Calculations on the reaction Si-CH3 + H2O → Si-OH + CH4 of one molecule with one Si-CH3 bond in hydrogenated amorphous silicon carbide (SiC:H) with 42% H (modelled as Si40C44H60) (at one 1.88 Å bond picked as typical, with the attacked Si bonded to 1 H and 3 C, and the leaving C to 3 H and 1 Si at angles of 109°, 111° and 115° to the bond) with rev-vdW-DF2 on r2SCAN+rVV10 geometries (remark: the same calculation in r2SCAN+rVV10 missed its lab check on reaction energies; the glass is a bond-switching model) yield a final-state energy relative to the free reactant molecule and pristine glass (by-product in the gas phase, negative if exoergic) of -1.22 eV.
Calculations on the MnP-type NiSi(010) / 4 atomic planes of hcp Ti(0001) / bcc W(110) junction (listed from the bottom up, matched at 3:12:13 surface cells, strained by up to 2.9%, each crystal's close-packed rows turned from the last one's by 13° then 0°) with DFT-r2SCAN (remark: this method missed its lab check; an idealized interface) yield a work of adhesion (between the lower NiSi and the Ti) of 4.04 J/m² and a Wad (Ti/upper W) of 5.03 J/m^2.
With r2SCAN-D4//ωB97X-D3(BJ), we obtain for a reaction intermediate of WF6 + Al(CH3)2Cl → WClF5 + Al(CH3)2F (ligand exchange, gas phase) (spin singlet, original and newly formed bonds coexisting) (remark: not checked against measurements) an enthalpy relative to the separated reactants at 298 K of -25.3 kJ/mol.
Calculations on a Ga atom (neighbours O at 1.84, 1.86 and 1.90 Å; nearest metal Ga at 2.91 Å; 1.82 Å from the defect) with the most spin in its sphere at an O vacancy (charge +1; the missing O was bonded to 3 Ga; nearest metals Ga at 1.8 Å, Ga at 1.8 Å, Ga at 2.0 Å, Ga at 3.3 Å and Ga at 3.5 Å) in amorphous In-Ga oxide (In:Ga = 1:5) with HSE06 on r2SCAN geometries (remark: not checked against measurements; a learned potential made the glass; this method's Ga and In couplings were 30 to 70% too small in two measured radicals; the isotropic part lacks core polarization; this form is never the stable one in HSE06) yield an isotropic average Tr(A)/3 of the ⁶⁹Ga hyperfine tensor of 2217 MHz, a smallest-magnitude principal value of the ⁶⁹Ga hyperfine tensor of 2142 MHz, a ⁶⁹Ga hyperfine principal value (intermediate in magnitude) of 2146 MHz and a gallium-69 principal hyperfine parameter A of largest magnitude of 2364 MHz.
Calculations on the gas-phase dissociative ionization e⁻ + Rh(CO)(CNMe) → Rh(CO)⁺ + CNMe + 2 e⁻ (CNMe: methyl isocyanide) with PBE0-D3(BJ)//ωB97X-D3(BJ) (remark: not checked against measurements) yield a thermodynamic energy threshold E_thr at 0 K of 9.67 eV.
Calculations on the reaction PH3 → PH2* + H* (opening one of the surface's Si-Si bonds) on silicon (100) surface, 2×1 dimer reconstruction, with one chlorine atom on each dimer atom (1.18 nm² surface unit cell) with ωB97M-V//r2SCAN+rVV10 (remark: r2SCAN+rVV10 missed its lab check on barriers) yield a barrier height measured from the adsorbed state of 2.03 eV and an energy of the transition state with respect to the separated reactants of 1.87 eV.
Calculations on cubic Laves phase Al2La [Fd-3m] (r2SCAN structure) with r2SCAN+SOC + Boltzmann transport with a constant relaxation time (remark: the same calculation in r2SCAN missed its lab check on Hall coefficients for a constant mean free path) yield an ordinary RH (295 K, B → 0) of 2.80 ×10⁻¹⁰ m³/C.
Calculations on a freestanding nanowire (growth direction [2-1-10], diameter 1.09 nm) of tungsten carbide WC [P-6m2] (26 atoms per unit cell, composition W13C13, competing magnetic state with local moments up to 0.11 μ_B summing to 0.09 μ_B) with RPBE on rescaled r2SCAN geometries (remark: functionals differ widely on its moments; its moments gain little, and may vanish with more k-points) yield an energy per 26-atom cell above the magnetic state with local moments of up to 0.09 μB totaling 0.29 μB of 0.004 eV.